Calculated properties

Crystal, Symmetry, Method, Shear modulus [GPa], Young's modulus [GPa]
Sr2Ga2O5, Pbam, r2SCAN+rVV10, 60, 157
B3Co10Ga, Fm-3m, DFT (r2SCAN), 83, 222
Ba3Ta2O7, I4/mmm, r2SCAN+rVV10, 72, 188
anti-ThCr2Si2-type BiGd2O2, -, r2SCAN+rVV10, 37, 96
BiScTe3, P2_1/m, r2SCAN+rVV10, 17, 43
ordered Mg0.5Zn0.5Te, P-4m2, DFT (r2SCAN), 18, 47
N3TiZr2, Immm, DFT (PBEsol), 165, 412
In31PdSe16Sn16, P2, r2SCAN+rVV10, 17, 44
CuGe3Ni12, P4/mmm, DFT (r2SCAN), 91, 238
Ba16O48OsW7Zn8, Fm-3m, DFT (r2SCAN), 62, 162
Ga8BiAs7, F-43m, DFT (r2SCAN), 43, 107
Ag2Au2In, C2/c, DFT (r2SCAN), 22, 62
GeIn7O28V8, P1, r2SCAN+U, 36, 97
Gd7LaNb8O32, C2, DFT (r2SCAN), 57, 150
Ba2Nb5O9, P4/mmm, DFT (r2SCAN), 116, 289
Li6Ni7, R-3m, DFT (r2SCAN), 39, 100
B2 CoFe, -, DFT (r2SCAN), 118, 296
Cu2In3Sr3, Cmcm, DFT (r2SCAN), 17, 43
Cr8F48FeMo7, R-3, DFT (r2SCAN), 32, 71
TiMo3As4, Pm, r2SCAN+rVV10, 89, 227
TmCo6Si4, P-6m2, DFT (r2SCAN), 120, 299
Pd3Pt4Ta, I4/mmm, DFT (r2SCAN), 88, 233
PdRh2Te6, C2/m, DFT (r2SCAN), 21, 54
GePdY, Imm2, DFT (r2SCAN), 52, 133